Computed values

RPBE + transition-state theory with a kT/h prefactor predicts that the •Si≡C3 defect near the SiO2/4H-SiC(11-20) interface (0.8 Å into the 4H-SiC from interface 1, total charge 0, reaction: Si-H + HF → Si-F + H2) (remark: one path at one site in one model; not checked against measurements) has a log10(kf/s⁻¹) with zero-point energy correction at 125 °C of -9.1, a log10(kf/s⁻¹) with zero-point energy correction at 400 °C of 0.1, a log10 of the ZPE-corrected reverse rate constant in s⁻¹ at 125 °C of -1.4 and a log10 of the ZPE-corrected reverse rate constant in s⁻¹ at 400 °C of 4.7.